Computed values

GaAs, boron at an interstitial site, q = -1, without phonon-carrier scattering by HSE06 (partly with r2SCAN force constants) + T-matrix and Boltzmann transport (remark: the same calculation in r2SCAN missed its lab check on dopants that give free carriers; the defect's scattering is probably a little low; from a small supercell, whose images affect the defect strongly) => lattice thermal conductivity at 300 K (1e17 defects/cm³) 46.0 W/(m K), lattice thermal conductivity at 300 K (1e18 defects/cm³) 44.5 W/(m K), lattice thermal conductivity at 300 K (1e19 defects/cm³) 35.0 W/(m K), lattice thermal conductivity at 300 K (1e20 defects/cm³) 16.6 W/(m K), lattice thermal conductivity at 300 K (1e21 defects/cm³) 6.02 W/(m K)